Computed values

LAK on r2SCAN geometries predicts that an O atom (neighbours Zn at 1.91 Å (which has 3 O), Ga at 1.93 Å (4 O), Zn at 2.12 Å (4 O), In at 2.26 Å (5 O); 2.48 Å from the defect) at an O vacancy (charge +2; the missing O was bonded to 2 In and 1 Zn; nearest metals In at 2.2 Å, In at 2.4 Å, Zn at 2.6 Å, Zn at 3.7 Å and Zn at 3.7 Å) in low-density a-InGaZnO4 model with ρ = 5.53 g·cm⁻³ (remark: such values missed their lab check; a learned potential made the glass) has a ¹⁷O C_Q of 2.60 MHz and an EFG tensor asymmetry of 0.80.
r2SCAN+rVV10 predicts that octafluorocyclobutane adsorbed on bare cubic TaN(100), distorted (coverage 0.65 per nm², reacted: split into C4F6 (on Ta) and 2 × F (on Ta), 2 C-F bonds opened) (remark: the thin slab distorts; the surface is metastable, as it has a lower form) has a length of the shortest adsorbate-to-surface F-Ta bond of 1.92 Å.